Calculated properties

Sr3PbTe4 (P4/mmm) by vdW-DF2 → calculated band gap 1.4 eV
TaIrCu4 (F-43m), Ag_Cu, 1 out of 16 by mBEEF → density of states within about 0.4 eV of the Fermi level 0.340 states/eV per atom
SnGe2Te6 (C2/c) by r²SCAN → volume 34 Å³ per atom
ScZnIn (P63mc) by BEEF-vdW → density of states within about 0.2 eV of the Fermi level 0.262 states/eV per atom